Crystal  Symmetry  System  Theory  Result
(100) LaGeSi surface  I-4m2, tetragonal  6.4 Å thin film  r²SCAN  workfunction 3.51 eV
Al₂O₃  -  slab cut parallel to the (100) plane, about 12 Å thick, with gallium in place of the outermost aluminum  GGA-PBE  VBM depth below vacuum 7.12 eV